Relaxed structures from a DFT study of Be on Zr's site in HfZrO4 (P21)

They can include metastable forms and reference structures, such as a clean host or a free molecule. Learned potentials proposed many of the starting structures, and made any amorphous part.

A periodic cell (BeHf32O128Zr31, charge +3, atomic moments summing to 0.8 μB), relaxed in r2SCAN with forces of up to 0.14 eV/Å left:
192
Lattice="10.1016 -10.1551 -0.0009 -10.1016 -10.1551 0.0009 -10.097 0 -10.5312" pbc="T T T"
Hf -8.928 -10.152 -10.366
Hf -3.883 -10.152 -10.364
Hf -13.96 -5.076 -10.361
Hf -13.954 -15.266 -10.35
Hf -9.019 -15.181 -10.343
Hf -13.929 -10.188 -10.335
Hf -8.93 -5.064 -10.349
O -12.929 -11.961 -9.827
O -7.905 -11.959 -9.828
O -2.862 -11.962 -9.831
O -12.995 -6.906 -9.827
O -2.876 -6.901 -9.846
O -7.895 -6.845 -9.823
O -7.822 -1.602 -9.761
O -7.848 -17.125 -9.686
O -10.204 -19.016 -9.375
O -10.294 -8.879 -9.352
O -10.311 -13.957 -9.318
O -5.241 -13.94 -9.312
O -15.389 -8.942 -9.279
O -5.261 -8.888 -9.335
O -10.286 -3.784 -9.303
O -5.213 -3.839 -9.341
O -0.208 -11.421 -9.212
O -10.299 -16.573 -9.085
O -5.315 -16.514 -9.138
O -15.292 -11.492 -9.127
O -10.278 -11.42 -9.136
O -5.23 -11.419 -9.126
O -5.247 -6.351 -9.113
O -10.307 -6.336 -9.107
O -17.985 -10.571 -8.865
O -12.977 -14.56 -8.61
O -7.957 -14.59 -8.605
O -2.905 -14.533 -8.607
O -13.004 -9.434 -8.593
O -7.944 -9.445 -8.619
O -2.886 -9.435 -8.631
O -7.929 -4.29 -8.618
O -8.028 -17.75 -8.505
Be -9.724 -17.908 -8.226
Zr -8.916 -12.671 -8.053
Zr -3.832 -12.65 -8.063
Zr -13.997 -7.622 -8.061
Zr -8.921 -7.603 -8.068
Zr -3.893 -7.605 -8.05
Zr -13.907 -12.773 -8.044
Zr -8.949 -2.493 -8.003
Zr -6.171 -15.071 -7.781
Zr -1.187 -10.131 -7.773
Zr -11.247 -15.251 -7.696
Zr -11.266 -10.141 -7.738
Zr -6.237 -10.148 -7.738
Zr -6.255 -5.066 -7.723
Zr -11.294 -5.048 -7.714
Zr -16.178 -10.28 -7.642
O -12.247 -11.965 -7.186
O -7.185 -12.018 -7.198
O -2.117 -12 -7.194
O -7.237 -6.896 -7.166
O -2.207 -6.892 -7.188
O -12.363 -6.853 -7.148
O -7.138 -1.963 -7.138
O 0.093 -8.706 -6.903
O -4.82 -13.963 -6.665
O -9.908 -13.917 -6.665
O -9.93 -8.857 -6.682
O -4.874 -8.891 -6.666
O -4.878 -3.824 -6.655
O -14.917 -8.901 -6.592
O -9.912 -3.763 -6.646
O -5.205 -16.543 -6.51
O -9.881 -11.395 -6.481
O -4.847 -11.429 -6.46
O 0.219 -11.352 -6.49
O -9.943 -6.324 -6.452
O -14.928 -11.442 -6.446
O -4.875 -6.352 -6.45
O 0.07 -6.234 -6.361
O 2.796 -9.343 -6.183
O -7.249 -14.499 -6.025
O -12.272 -9.423 -5.959
O -7.258 -9.413 -5.969
O -2.191 -9.444 -5.984
O -2.229 -4.284 -5.975
O -2.205 -14.482 -5.945
O -7.255 -4.383 -5.924
Hf -1.162 -7.612 -5.476
Hf -11.258 -12.687 -5.442
Hf -6.219 -12.697 -5.429
Hf -1.17 -12.669 -5.428
Hf -11.283 -7.612 -5.43
Hf -6.225 -7.617 -5.427
Hf -6.226 -2.595 -5.387
Hf -6.193 -17.895 -5.288
Hf -3.884 -15.263 -5.099
Hf -8.94 -15.216 -5.121
Hf -13.915 -10.179 -5.065
Hf -8.925 -10.142 -5.099
Hf -3.873 -10.148 -5.109
Hf 1.203 -10.126 -5.13
Hf -8.939 -5.084 -5.074
Hf -3.87 -5.088 -5.095
O 2.219 -6.867 -4.71
O -2.9 -17.057 -4.586
O -2.848 -11.953 -4.568
O 2.215 -11.899 -4.559
O -2.841 -6.871 -4.566
O -7.875 -11.942 -4.546
O -7.901 -6.874 -4.518
O -2.821 -1.789 -4.538
O -5.242 -13.985 -4.081
O -10.288 -8.873 -4.082
O -5.246 -8.898 -4.06
O -0.145 -8.881 -4.143
O -0.195 -3.802 -4.062
O -0.203 -13.946 -4.048
O 4.883 -8.929 -4.018
O -5.237 -3.839 -4.038
O -10.265 -11.424 -3.879
O -5.236 -11.439 -3.851
O -0.167 -11.402 -3.89
O 4.886 -11.448 -3.852
O -5.235 -16.533 -3.838
O -0.197 -16.499 -3.841
O -5.253 -6.366 -3.844
O -0.14 -6.347 -3.815
O 2.255 -9.375 -3.456
O -2.91 -14.556 -3.368
O -7.928 -14.518 -3.355
O -2.878 -9.444 -3.358
O -2.887 -19.58 -3.338
O 2.156 -14.509 -3.327
O -7.939 -9.438 -3.324
O -2.889 -4.389 -3.329
Zr -3.864 -17.755 -2.756
Zr -8.909 -12.706 -2.813
Zr -3.841 -12.692 -2.829
Zr 1.176 -12.674 -2.806
Zr -8.913 -7.596 -2.801
Zr -3.835 -7.604 -2.837
Zr 1.186 -7.606 -2.811
Zr -3.868 -2.565 -2.783
Zr -6.244 -15.227 -2.468
Zr -1.188 -15.206 -2.462
Zr -11.316 -10.173 -2.517
Zr -6.242 -10.17 -2.474
Zr -1.179 -10.147 -2.491
Zr -1.166 -5.079 -2.467
Zr 3.878 -10.177 -2.446
Zr -6.249 -5.081 -2.441
O -2.16 -17.039 -1.921
O -2.136 -12 -1.94
O 2.886 -11.997 -1.914
O -2.144 -6.923 -1.919
O 2.882 -6.887 -1.942
O -2.167 -1.84 -1.917
O -7.231 -11.958 -1.838
O -7.24 -6.887 -1.787
O -9.979 -8.87 -1.465
O 0.179 -8.876 -1.451
O -4.858 -13.956 -1.408
O 0.19 -13.956 -1.377
O -4.86 -8.907 -1.386
O 5.232 -8.891 -1.393
O -4.896 -3.822 -1.375
O 0.182 -3.803 -1.391
O -9.917 -11.439 -1.251
O -4.874 -16.498 -1.188
O 0.202 -16.503 -1.16
O -4.813 -11.428 -1.213
O 0.203 -11.413 -1.216
O 5.238 -11.433 -1.191
O -4.801 -6.356 -1.227
O 0.197 -6.343 -1.171
O -2.199 -14.488 -0.706
O -2.19 -9.438 -0.699
O 2.827 -9.404 -0.733
O 7.911 -9.427 -0.701
O -7.308 -9.342 -0.672
O -2.206 -4.35 -0.685
O 2.839 -4.274 -0.695
O 2.822 -14.53 -0.648
Hf -1.212 -17.759 -0.178
Hf -6.077 -12.734 -0.209
Hf -1.167 -12.676 -0.18
Hf 3.861 -12.692 -0.166
Hf -6.062 -7.675 -0.235
Hf -1.181 -7.611 -0.174
Hf 3.865 -7.614 -0.16
Hf -1.19 -2.547 -0.166
Hf -9.069 -10.101 -0.023

A periodic cell (BeHf16O64Zr15), relaxed in r2SCAN with forces of up to 0.29 eV/Å left:
96
Lattice="-0.0046 0 10.5321 10.0993 0 5.2652 -0.0023 10.1551 5.266" pbc="T T T"
O 2.156 0.96 1.897
O 0.415 3.64 2.677
Zr 3.767 0.05 2.752
O 2.953 3.214 3.292
O 5.191 1.254 3.817
O 0.189 6.328 3.861
O 0.103 1.191 3.967
O 0.167 3.768 4.138
O 7.808 0.682 4.46
O 2.833 5.852 4.545
O 2.841 0.719 4.565
Hf 3.838 2.529 5.038
Hf 1.133 0.007 5.38
Hf 1.215 5.114 5.483
O 2.231 3.322 5.987
O 7.391 3.385 6.024
O 2.224 8.479 6.002
O 4.835 1.278 6.438
O 9.774 1.288 6.394
O 4.843 6.363 6.447
O 4.911 3.806 6.668
O 2.142 0.747 7.145
O 7.194 0.738 7.135
O 2.191 5.849 7.158
O 7.197 5.821 7.177
Zr 1.179 2.508 7.735
Zr 6.236 2.522 7.734
Zr 1.163 7.648 7.738
Zr 6.212 7.65 7.723
Zr 3.834 0.017 8.038
Zr 8.963 0.081 8.048
Zr 3.901 5.094 8.03
Zr 8.848 5.088 8.115
O 7.918 3.266 8.628
O 7.949 8.274 8.589
O 2.864 8.371 8.609
O 2.789 3.351 8.659
O 0.133 1.252 9.079
O 5.162 1.286 9.094
O 0.194 6.313 9.104
O 5.238 6.343 9.103
O 5.203 3.809 9.325
O 0.186 8.838 9.314
O 5.234 8.878 9.318
O 0.062 3.803 9.56
O 2.776 0.816 9.773
O 7.784 0.768 9.763
O 7.903 5.819 9.829
O 2.862 5.874 9.778
Hf 8.878 2.422 10.356
Hf 3.826 2.553 10.354
Hf 3.879 7.644 10.359
Hf 8.938 7.634 10.362
Hf 1.125 0.104 10.745
Hf 1.283 5.098 10.665
Hf 6.215 5.066 10.696
Hf 6.163 10.132 10.693
O 7.226 3.271 11.215
O 2.198 8.361 11.228
O 7.249 8.359 11.222
O 2.158 3.34 11.299
O 4.829 1.282 11.683
O 4.875 6.355 11.702
O 9.91 6.36 11.729
O 9.858 1.224 11.761
O 4.852 3.818 11.913
O 4.858 8.886 11.935
O 9.926 8.916 11.937
O 9.95 3.799 11.951
O 7.19 0.695 12.405
O 7.217 5.776 12.441
O 2.226 5.868 12.401
Be 1.885 2.633 12.777
Zr 6.19 2.525 12.964
Zr 1.193 7.6 12.999
Zr 6.25 7.616 12.999
Zr 3.859 5.07 13.324
Zr 8.898 5.051 13.347
O 7.905 3.216 13.815
O 7.939 8.333 13.872
O 2.851 8.359 13.885
O 5.213 6.352 14.383
O 5.273 3.804 14.608
O 0.179 8.906 14.61
O 5.207 8.896 14.583
O 7.858 5.84 15.053
Hf 8.798 2.382 15.54
Hf 3.848 7.65 15.626
Hf 8.906 7.573 15.603
Hf 6.213 5.097 15.962
Hf 6.174 10.146 15.952
O 7.242 8.361 16.481
O 9.877 6.138 16.972
O 9.901 8.793 17.174
O 4.843 8.902 17.192
Zr 8.895 10.097 18.542

A periodic cell (BeHf16O64Zr15), relaxed in r2SCAN with forces of up to 0.38 eV/Å left:
96
Lattice="-0.0046 0 10.5321 10.0993 0 5.2652 -0.0023 10.1551 5.266" pbc="T T T"
O 2.289 0.766 1.836
O 0.133 1.682 2.612
O 2.855 3.121 3.291
O 5.23 1.241 3.861
O 0.161 6.331 3.89
O 0.013 3.84 4.216
O 2.802 0.718 4.553
O 7.905 0.756 4.601
O 2.815 5.799 4.584
Hf 3.803 2.528 5.07
Hf 6.207 0.011 5.441
Hf 1.114 5.054 5.438
O 7.151 3.233 5.948
O 2.179 3.297 5.988
O 2.252 8.372 5.993
O 4.797 1.258 6.457
O 9.856 1.25 6.491
O 4.857 6.349 6.474
O 4.808 3.82 6.677
O 7.136 0.718 7.207
O 2.123 5.798 7.208
O 7.206 5.771 7.193
O 2.184 0.684 7.264
Zr 1.166 2.554 7.726
Zr 6.167 2.573 7.726
Zr 1.193 7.625 7.753
Zr 6.258 7.585 7.752
Zr 8.941 4.991 8.067
Zr 3.814 5.07 8.083
Zr 3.884 10.138 8.057
O 2.866 3.221 8.643
O 2.878 8.331 8.645
O 7.932 8.381 8.645
O 7.814 3.29 8.66
O 5.189 6.338 9.123
O 0.164 1.284 9.155
O 5.268 1.266 9.155
O 0.167 6.432 9.159
O 0.217 3.841 9.28
O 5.189 3.814 9.36
O 5.257 8.857 9.357
O 0.173 9.075 9.37
O 2.895 0.716 9.824
O 8.012 0.759 9.796
O 7.828 5.902 9.827
O 2.816 5.789 9.863
Hf 3.852 2.531 10.391
Hf 8.816 2.611 10.423
Hf 3.888 7.573 10.369
Hf 8.914 7.614 10.376
Hf 6.279 0.013 10.708
Hf 6.194 5.097 10.691
Hf 1.129 5.012 10.784
Hf 1.299 10.039 10.831
O 2.149 3.201 11.315
O 7.206 3.336 11.279
O 2.227 8.289 11.299
O 7.299 8.421 11.299
O 10.029 1.303 11.543
O 4.917 1.269 11.73
O 4.841 6.332 11.741
O 9.879 6.359 11.751
O 4.838 3.797 11.948
O 4.879 8.863 11.944
O 9.864 3.812 12.007
O 9.973 8.892 11.955
O 7.302 0.8 12.42
O 2.126 5.746 12.493
O 7.197 5.801 12.453
Be 1.926 2.356 12.741
Zr 6.193 2.565 13.032
Zr 6.217 7.591 13.021
Zr 1.179 7.581 13.079
Zr 8.814 10.096 13.253
Zr 8.914 0 13.369
Zr 3.796 5.013 13.351
Zr 8.915 5.147 13.358
Zr 3.918 10.146 13.351
O 7.887 3.326 13.909
O 2.914 8.31 13.9
O 7.942 8.295 13.904
O 5.198 6.316 14.395
O 5.187 3.791 14.614
O 0.212 8.878 14.641
O 5.283 8.875 14.624
O 7.882 5.858 15.127
Hf 8.889 2.639 15.596
Hf 3.897 7.591 15.631
Hf 8.96 7.654 15.671
Hf 6.209 5.066 15.977
Hf 1.262 10.133 15.972
O 7.301 8.404 16.545
O 9.675 3.914 17.015
O 9.931 6.399 17.028
O 4.918 8.888 17.215
O 9.953 8.895 17.281

A periodic cell (BeHf32O128Zr31, charge +2), relaxed in r2SCAN with forces of up to 0.15 eV/Å left:
192
Lattice="10.1016 -10.1551 -0.0009 -10.1016 -10.1551 0.0009 -10.097 0 -10.5312" pbc="T T T"
Hf -19.063 -10.139 -10.457
Hf -13.983 -15.229 -10.36
Hf -13.93 -10.195 -10.36
Hf -8.929 -10.16 -10.368
Hf -3.889 -10.142 -10.369
Hf -13.963 -5.073 -10.374
Hf -8.94 -5.069 -10.361
Hf -8.984 -15.245 -10.327
O -2.871 -6.882 -9.854
O -7.905 -17.315 -9.815
O -12.921 -11.96 -9.829
O -7.904 -11.967 -9.833
O -2.832 -11.934 -9.827
O -12.986 -6.886 -9.839
O -7.904 -6.856 -9.829
O -7.828 -1.636 -9.77
O -10.29 -8.884 -9.357
O -0.219 -8.902 -9.389
O -10.294 -13.992 -9.333
O -5.238 -13.937 -9.323
O -15.329 -8.914 -9.325
O -5.274 -8.878 -9.343
O -10.3 -3.789 -9.327
O -5.246 -3.804 -9.339
O -0.153 -11.409 -9.156
O -10.283 -16.604 -9.061
O -5.316 -16.512 -9.137
O -15.276 -11.443 -9.096
O -10.278 -11.438 -9.136
O -5.229 -11.416 -9.139
O -10.309 -6.34 -9.11
O -5.251 -6.336 -9.128
O -7.867 -19.419 -8.706
O -7.947 -14.617 -8.602
O -12.99 -14.541 -8.619
O -2.909 -14.527 -8.615
O -7.951 -9.452 -8.618
O -12.981 -9.42 -8.61
O -2.921 -9.439 -8.627
O -7.939 -4.309 -8.623
O -8.065 -17.991 -8.497
Be -9.811 -17.981 -8.271
Zr -13.925 -12.738 -8.052
Zr -8.914 -12.686 -8.058
Zr -3.836 -12.646 -8.073
Zr -13.978 -7.612 -8.083
Zr -8.924 -7.601 -8.071
Zr -3.896 -7.597 -8.068
Zr -8.919 -2.5 -8.066
Zr -6.158 -15.074 -7.785
Zr -1.212 -10.139 -7.767
Zr -11.26 -15.256 -7.705
Zr -16.218 -10.186 -7.696
Zr -11.267 -10.141 -7.745
Zr -6.236 -10.145 -7.746
Zr -6.251 -5.061 -7.736
Zr -11.292 -5.039 -7.718
O -12.255 -11.95 -7.185
O -7.181 -12.027 -7.214
O -2.135 -12.004 -7.19
O -12.349 -6.85 -7.157
O -7.24 -6.886 -7.173
O -2.219 -6.889 -7.194
O -7.227 -1.749 -7.158
O 0.052 -8.698 -6.91
O -4.816 -13.952 -6.667
O -9.918 -13.917 -6.677
O -9.932 -8.856 -6.682
O -4.882 -8.879 -6.678
O -9.924 -3.764 -6.661
O -4.901 -3.797 -6.673
O -14.933 -8.888 -6.632
O -5.185 -16.529 -6.508
O -9.882 -11.399 -6.487
O -4.854 -11.421 -6.471
O 0.2 -11.346 -6.484
O -9.939 -6.322 -6.46
O -4.885 -6.334 -6.458
O -14.952 -11.418 -6.45
O 0.042 -6.218 -6.34
O 2.83 -9.311 -6.074
O -7.248 -14.504 -6.027
O -12.28 -9.413 -5.97
O -7.261 -9.412 -5.983
O -2.209 -9.439 -5.986
O -7.282 -4.303 -5.969
O -2.244 -4.272 -5.988
O -2.205 -14.487 -5.948
Hf -11.263 -12.683 -5.45
Hf -1.17 -7.612 -5.472
Hf -6.222 -12.696 -5.432
Hf -1.166 -12.667 -5.433
Hf -11.284 -7.607 -5.435
Hf -6.23 -7.616 -5.435
Hf -6.225 -2.543 -5.418
Hf -6.182 -17.868 -5.277
Hf -3.881 -15.255 -5.095
Hf -8.941 -15.214 -5.119
Hf -13.918 -10.18 -5.077
Hf -3.874 -10.156 -5.108
Hf -8.929 -10.14 -5.104
Hf 1.215 -10.138 -5.135
Hf -8.939 -5.068 -5.093
Hf -3.881 -5.071 -5.104
O 2.219 -6.859 -4.699
O -2.903 -17.057 -4.596
O -2.843 -11.953 -4.561
O -7.887 -11.944 -4.574
O 2.215 -11.902 -4.555
O -2.847 -6.85 -4.574
O -7.899 -6.858 -4.536
O -2.831 -1.792 -4.55
O -0.142 -8.884 -4.155
O -5.248 -13.983 -4.083
O -0.202 -13.947 -4.055
O -10.295 -8.869 -4.078
O -5.242 -8.892 -4.075
O -5.253 -3.811 -4.062
O -0.209 -3.802 -4.074
O 4.891 -8.922 -4.024
O -0.197 -16.495 -3.854
O -10.269 -11.418 -3.877
O -5.226 -11.445 -3.863
O -0.166 -11.41 -3.88
O 4.881 -11.437 -3.854
O -5.258 -6.352 -3.854
O -5.225 -16.524 -3.829
O -0.145 -6.349 -3.807
O -2.911 -14.555 -3.366
O -7.936 -14.516 -3.357
O -7.937 -9.427 -3.357
O -2.871 -9.431 -3.367
O 2.231 -9.394 -3.415
O -2.876 -19.591 -3.346
O 2.154 -14.512 -3.34
O -2.903 -4.381 -3.337
Zr -3.856 -17.763 -2.758
Zr -8.915 -12.7 -2.814
Zr -3.863 -12.7 -2.803
Zr 1.172 -12.682 -2.801
Zr -8.924 -7.605 -2.805
Zr -3.841 -7.595 -2.843
Zr 1.185 -7.609 -2.811
Zr -3.866 -2.551 -2.79
Zr -6.241 -15.211 -2.461
Zr -1.185 -15.209 -2.465
Zr -11.291 -10.16 -2.491
Zr -6.239 -10.171 -2.491
Zr -1.182 -10.152 -2.497
Zr 3.871 -10.173 -2.451
Zr -6.253 -5.074 -2.453
Zr -1.176 -5.077 -2.477
O -2.152 -17.048 -1.944
O -7.22 -11.991 -1.914
O -2.15 -11.994 -1.931
O 2.888 -12.001 -1.918
O -2.152 -6.914 -1.922
O 2.882 -6.893 -1.947
O -2.157 -1.835 -1.924
O -7.249 -6.888 -1.808
O 0.177 -8.88 -1.453
O -4.876 -13.959 -1.406
O 0.196 -13.971 -1.381
O -9.931 -8.891 -1.436
O -4.838 -8.9 -1.419
O 5.22 -8.89 -1.4
O -4.899 -3.816 -1.391
O 0.173 -3.805 -1.407
O -4.869 -16.5 -1.191
O 0.187 -16.505 -1.17
O -9.903 -11.427 -1.217
O -4.855 -11.429 -1.191
O 0.199 -11.422 -1.214
O 5.242 -11.433 -1.196
O -4.815 -6.351 -1.232
O 0.189 -6.345 -1.175
O -2.207 -14.486 -0.716
O 2.824 -14.536 -0.652
O -7.237 -9.431 -0.744
O -2.185 -9.434 -0.708
O 2.827 -9.411 -0.723
O 7.883 -9.408 -0.728
O -2.215 -4.33 -0.698
O 2.828 -4.305 -0.699
Hf -6.083 -7.686 -0.254
Hf -1.212 -17.77 -0.188
Hf -6.223 -12.68 -0.159
Hf -1.163 -12.695 -0.18
Hf 3.86 -12.693 -0.176
Hf -1.182 -7.616 -0.18
Hf 3.861 -7.608 -0.172
Hf -1.176 -2.537 -0.177

A periodic cell (BeHf16O64Zr15, charge +3, net moment 1 μB), relaxed in HSE06 with forces of up to 0.13 eV/Å left:
96
Lattice="-0.0046 0 10.5321 10.0993 0 5.2652 -0.0023 10.1551 5.266" pbc="T T T"
Be 0.347 2.424 2.306
O 0.072 1.492 3.631
O 5.302 1.277 3.947
O 0.208 6.428 3.892
O 0.061 3.97 4.216
O 2.812 0.837 4.366
O 7.981 0.712 4.568
Hf 3.918 2.431 5.283
Hf 1.23 0.038 5.423
Hf 6.304 0.005 5.471
Hf 1.169 5.136 5.46
O 2.227 3.335 5.904
O 7.171 3.233 5.955
O 2.29 8.588 6.068
O 9.999 1.329 6.42
O 4.906 1.233 6.542
O 4.9 6.308 6.476
O 4.856 3.782 6.745
O 2.249 9.754 6.914
O 2.291 0.833 7.101
O 7.274 0.761 7.189
O 7.229 5.756 7.183
O 2.212 5.919 7.195
Zr 1.206 2.582 7.713
Zr 6.267 2.564 7.773
Zr 6.292 7.537 7.768
Zr 1.157 7.689 7.803
Zr 8.95 0.045 8.046
Zr 3.837 5.108 8.107
Zr 8.975 5.085 8.129
Zr 4.029 10.048 8.177
O 7.903 3.308 8.629
O 7.934 8.37 8.614
O 2.837 3.316 8.724
O 2.94 8.232 8.694
O 0.135 1.326 9.012
O 5.239 1.254 9.16
O 5.21 6.336 9.153
O 0.209 6.408 9.174
O 5.274 3.809 9.329
O 0.234 8.982 9.312
O 0.164 3.84 9.395
O 5.262 8.886 9.365
O 7.922 0.724 9.836
O 2.788 0.832 9.816
O 7.878 5.888 9.82
O 2.838 5.756 9.918
Hf 4.022 2.498 10.304
Hf 8.932 2.569 10.352
Hf 3.872 7.583 10.413
Hf 8.937 7.644 10.371
Hf 1.032 0.091 10.51
Hf 1.073 5.141 10.739
Hf 6.264 5.083 10.708
O 7.204 3.282 11.266
O 2.238 8.429 11.3
O 7.255 8.363 11.264
O 2.224 3.171 11.423
O 9.98 1.296 11.656
O 4.805 1.233 11.807
O 4.898 6.357 11.794
O 9.923 6.404 11.791
O 9.914 8.923 11.87
O 4.77 3.808 11.96
O 9.944 3.834 12.042
O 4.895 8.885 11.989
O 7.206 0.788 12.468
O 2.178 5.776 12.472
O 7.235 5.812 12.469
O 2.042 2.582 12.569
Zr 6.183 2.568 13.011
Zr 1.192 7.643 13.012
Zr 6.312 7.657 13.007
Zr 8.882 0.007 13.26
Zr 3.942 5.254 13.302
Zr 8.914 5.121 13.362
Zr 3.872 10.123 13.354
O 7.811 3.351 13.935
O 7.984 8.351 13.894
O 2.87 8.364 13.968
O 5.294 6.373 14.419
O 0.189 8.923 14.527
O 4.883 3.796 14.573
O 5.277 8.892 14.616
O 7.922 5.843 15.131
O 2.861 5.875 15.063
Hf 8.876 2.57 15.616
Hf 4.016 7.584 15.636
Hf 8.93 7.668 15.648
Hf 6.245 5.037 15.995
Hf 6.271 10.146 16.005
O 7.278 8.385 16.552
O 9.911 6.384 17.052
O 4.915 8.822 17.244
O 9.951 8.916 17.189
O 9.874 3.767 17.27

A periodic cell (BeHf16O64Zr15, charge +2), relaxed in HSE06 with forces of up to 0.14 eV/Å left:
96
Lattice="-0.0046 0 10.5321 10.0993 0 5.2652 -0.0023 10.1551 5.266" pbc="T T T"
Be 0.572 2.459 2.324
O 0.141 1.476 3.673
O 0.205 6.431 3.876
O 5.317 1.259 3.951
O 0.037 3.977 4.219
O 2.831 0.819 4.372
O 7.998 0.705 4.587
Hf 3.913 2.419 5.277
Hf 1.216 0.067 5.404
Hf 1.164 5.131 5.45
O 2.219 3.325 5.889
O 7.175 3.229 5.971
O 2.289 8.578 6.069
O 4.909 1.219 6.541
O 10.076 1.347 6.452
O 4.898 6.293 6.456
O 4.855 3.767 6.758
O 2.258 9.747 6.911
O 2.286 0.842 7.098
O 7.293 0.767 7.188
O 7.226 5.753 7.174
O 2.215 5.915 7.18
Zr 1.2 2.586 7.719
Zr 6.247 2.55 7.797
Zr 6.294 7.53 7.755
Zr 1.156 7.676 7.802
Zr 8.983 0.07 8.048
Zr 3.837 5.104 8.109
Zr 8.972 5.08 8.113
Zr 4.036 10.041 8.174
O 7.879 3.31 8.644
O 7.93 8.371 8.605
O 2.825 3.32 8.699
O 2.943 8.225 8.685
O 0.141 1.33 9.027
O 5.216 6.329 9.139
O 5.225 1.242 9.169
O 0.195 6.402 9.153
O 0.236 8.977 9.306
O 0.147 3.843 9.394
O 5.234 3.793 9.366
O 5.261 8.878 9.369
O 7.929 0.728 9.829
O 2.796 0.808 9.811
O 7.874 5.89 9.814
O 2.836 5.78 9.886
Hf 8.936 2.569 10.35
Hf 3.934 2.51 10.369
Hf 3.864 7.575 10.417
Hf 8.935 7.64 10.363
Hf 1.042 0.096 10.518
Hf 6.263 5.064 10.707
Hf 6.309 10.147 10.745
Hf 1.12 5.086 10.768
O 2.232 3.288 11.341
O 7.233 3.279 11.281
O 7.25 8.348 11.259
O 2.242 8.466 11.287
O 9.964 1.301 11.676
O 4.803 1.22 11.811
O 4.884 6.321 11.779
O 9.925 6.405 11.776
O 9.909 8.928 11.871
O 4.831 3.788 11.984
O 9.951 3.84 12.043
O 4.903 8.866 12
O 2.194 5.88 12.445
O 7.204 0.77 12.468
O 7.243 5.807 12.461
O 2.154 2.932 12.745
Zr 6.203 2.554 13.024
Zr 6.309 7.628 13.013
Zr 1.183 7.662 12.99
Zr 8.889 0.012 13.268
Zr 3.88 5.17 13.271
Zr 8.919 5.113 13.368
Zr 3.869 10.124 13.358
O 7.982 8.36 13.882
O 7.815 3.346 13.959
O 2.857 8.375 13.972
O 5.251 6.333 14.382
O 0.18 8.931 14.526
O 4.9 3.773 14.6
O 5.278 8.867 14.616
O 2.844 5.851 15.047
O 7.894 5.854 15.117
Hf 4.008 7.556 15.609
Hf 8.932 7.656 15.634
Hf 8.902 2.572 15.661
Hf 6.235 5.013 15.981
Hf 6.262 10.144 15.994
O 7.278 8.378 16.537
O 9.915 6.373 17.037
O 4.918 8.809 17.236
O 9.941 8.923 17.176
O 9.866 3.767 17.277

A periodic cell (BeHf16O64Zr15), relaxed in HSE06 with forces of up to 0.28 eV/Å left:
96
Lattice="-0.0046 0 10.5321 10.0993 0 5.2652 -0.0023 10.1551 5.266" pbc="T T T"
O 2.15 0.099 1.95
Be 0.629 2.415 2.348
O 0.17 1.494 3.71
O 5.294 1.274 3.924
O 0.197 6.432 3.852
O 0.029 3.993 4.226
O 2.876 0.808 4.511
O 2.866 5.728 4.485
O 7.972 0.729 4.584
Hf 3.934 2.438 5.264
Hf 1.205 0.08 5.394
Hf 1.171 5.136 5.453
O 2.102 8.11 5.841
O 2.21 3.286 5.89
O 7.192 3.251 5.953
O 4.91 1.225 6.535
O 10.052 1.347 6.481
O 4.858 6.302 6.46
O 4.869 3.771 6.754
O 2.246 0.792 7.163
O 7.288 0.755 7.178
O 2.168 5.772 7.234
O 7.205 5.768 7.18
Zr 1.194 2.57 7.743
Zr 6.254 7.579 7.747
Zr 1.221 7.699 7.698
Zr 6.273 2.546 7.771
Zr 8.996 0.09 8.055
Zr 3.844 5.088 8.117
Zr 8.964 5.087 8.096
Zr 3.878 10.089 8.08
O 7.902 3.294 8.627
O 2.953 8.191 8.624
O 7.922 8.379 8.608
O 2.852 3.265 8.71
O 0.178 1.333 9.087
O 5.224 6.332 9.133
O 0.2 6.417 9.147
O 5.257 1.259 9.153
O 0.224 8.991 9.298
O 5.253 3.795 9.364
O 0.176 3.852 9.385
O 5.24 8.873 9.355
O 7.945 0.735 9.832
O 7.882 5.883 9.814
O 2.876 0.742 9.851
O 2.857 5.769 9.889
Hf 3.961 2.504 10.373
Hf 8.949 2.583 10.367
Hf 3.869 7.596 10.394
Hf 8.949 7.652 10.355
Hf 6.269 5.078 10.711
Hf 6.281 10.131 10.704
Hf 1.118 5.12 10.759
O 7.242 8.337 11.244
O 2.212 8.451 11.227
O 7.244 3.29 11.267
O 2.26 3.317 11.365
O 9.959 1.308 11.704
O 4.853 1.234 11.779
O 4.877 6.329 11.759
O 9.89 6.378 11.77
O 9.873 8.921 11.897
O 4.855 3.783 11.982
O 9.948 3.831 12.041
O 4.902 8.875 11.979
O 2.187 5.907 12.428
O 7.237 0.756 12.464
O 7.234 5.805 12.468
O 2.18 3.063 12.804
Zr 6.227 2.531 13.034
Zr 6.284 7.633 13.022
Zr 1.17 7.687 12.99
Zr 8.937 0.034 13.327
Zr 3.867 5.153 13.253
Zr 8.934 5.128 13.364
Zr 3.882 10.127 13.36
O 7.853 3.329 13.938
O 2.897 8.344 13.861
O 7.954 8.375 13.884
O 5.233 6.327 14.36
O 0.196 8.945 14.55
O 4.942 3.779 14.595
O 5.252 8.871 14.614
O 7.891 5.863 15.108
Hf 3.882 7.557 15.62
Hf 8.942 7.675 15.611
Hf 8.946 2.561 15.665
Hf 6.222 5.047 15.975
Hf 1.203 10.133 15.989
Hf 6.263 10.132 15.985
O 7.26 8.362 16.526
O 9.898 6.391 17.026
O 4.877 8.832 17.213
O 9.927 8.938 17.178
O 9.878 3.793 17.255
